| Formula | Symmetry | Theory | Bulk elastic modulus [GPa] |
|---|---|---|---|
| RbKAuAs | Amm2, orthorhombic | PBEsol | 21 |